Calculated properties

formula & space group & method & remark & result \\
\hline
YTeF & P$\bar{6}$m2 & RPA@r²SCAN & - & enthalpy of formation -2.82 eV/atom \\
InAt3 & C2/m & r²SCAN+D3(BJ) & - & enthalpy of formation -0.73 eV/atom \\
LuAlSi & Cmcm & r2SCAN & - & electrical resistivity at 300 K 14.4 uOhm cm \\
Al6PAs4Sb & P3m1 & PBEsol & without LO-TO splitting & maximum zone-center phonon frequency (no LO-TO splitting) 426 cm-1 \\